First-principles data

1. ScAlN2 (P3m1), neutral interstitial Al, simulation box of 36 atoms: PBEsol greatest distance moved by any host atom 1.526 Å